[PBEsol] CdVF6 (Fm-3m), antiferromagnetic order between adjacent (001) planes: volume = 16.6 Å³/atom
[LAK] MnNi6Ga (P4/mmm), -0.8% uniaxial strain along [001] (remark: doubtful): volume = 11.8 Å³/atom
[TM] MnPd2Zn (Fm-3m): volume = 14.1 Å³/atom
[PET-OMat-S (machine-learned potential)] CsRb2ReO4 (I-4): volume = 23.4 Å³/atom